Calculated properties

Q: What does CCSD(T)//ωB97X-D3(BJ) give for gaseous Ir(acac) (name: (acetylacetonato)iridium) (remark: not checked against measurements; spin-contaminated)?
A: The electron affinity (vertical) is 0.42 eV.

Q: What does ωB97M-V//ωB97X-D3(BJ) give for gaseous Mo(CO)5(py) (name: pentacarbonyl(pyridine)molybdenum) (remark: not checked against measurements)?
A: The electron affinity (vertical) is 0.39 eV, the electron affinity (adiabatic) is 0.68 eV and the anion vertical electron detachment energy (VEDE) is 0.80 eV.